Computed values

- wurtzite GaN (space group P63mc), As on N's site next to Sc on Ga's site, charge +2, spin 1, about Cs symmetry, nucleus: Sc with 4 N at 2.04 to 2.26 Å, 1 As at 2.52 Å and 3 Ga at 2.73 Å, part of the defect, 2.52 Å from the atom with the most spin: PBEsol on HSE06 geometries (remark: not checked against measurements) quadrupole coupling eQVzz/h of ⁴⁵Sc -16.3 MHz